harmonic transition-state theory on RPBE//rev-vdW-DF2 run on decomposition of adsorbed Mo((CH3)3CN)2 to adsorbed Mo((CH3)3CN) and adsorbed (CH3)3CN on the (321) surface of molybdenum finished: log10 k_fwd (s⁻¹) at 200 °C = 7.4, log10 k_fwd (s⁻¹) at 300 °C = 8.4, log10 k_fwd (s⁻¹) at 400 °C = 9.1, log10 of the reverse rate constant in s⁻¹ at 300 °C, per site at unit coverages = 3.7
harmonic transition-state theory on optB88-vdW//rev-vdW-DF2 run on decomposition of surface-bound RhH(PF3)3 to surface-bound Rh(PF3)3 and hydrogen adatom on Rh(111) (remark: the same calculation in rev-vdW-DF2 missed its lab check on barriers) finished: log10 k_fwd (s⁻¹) at 200 °C = 12.9, log10 k_fwd (s⁻¹) at 300 °C = 12.9, log10 k_fwd (s⁻¹) at 400 °C = 12.9
harmonic transition-state theory on RPBE//rev-vdW-DF2 run on the reaction Ru(CO)* → Ru* + CO* on Ru(10-15) (remark: an earlier saddle may be higher) finished: log10 k_fwd (s⁻¹) at 200 °C = 9.6, log10 k_fwd (s⁻¹) at 300 °C = 10.1, log10 k_fwd (s⁻¹) at 400 °C = 10.5, log10 of the reverse rate constant in s⁻¹ at 300 °C, per site at unit coverages = 13.1
harmonic transition-state theory on optB88-vdW//rev-vdW-DF2 run on the reaction MoCl4* + SiH3* → MoCl3* + SiH3Cl* on Si-terminated tetragonal MoSi2(112) (remark: the same calculation in rev-vdW-DF2 missed its lab check on barriers; further bonds break past the saddle) finished: log10(k_f/s⁻¹) at 200 °C, per site at unit coverages = 3.0, log10(k_f/s⁻¹) at 300 °C, per site at unit coverages = 4.4, log10(k_f/s⁻¹) at 400 °C, per site at unit coverages = 5.3, log10 of the reverse rate constant in s⁻¹ at 300 °C, per site at unit coverages = -2.8
harmonic transition-state theory on optB88-vdW//rev-vdW-DF2 run on reaction Ir(CH3C(O)CC(CH3)O)(acac)2* → Ir(acac)2* + CH3C(O)CC(CH3)O* on Ir(111), acac: acetylacetonate (remark: the same calculation in rev-vdW-DF2 missed its lab check on barriers) finished: log10 k_fwd (s⁻¹) at 200 °C = 6.3, log10 k_fwd (s⁻¹) at 300 °C = 7.6, log10 k_fwd (s⁻¹) at 400 °C = 8.4, log10 of the reverse rate constant in s⁻¹ at 300 °C, per site at unit coverages = 2.7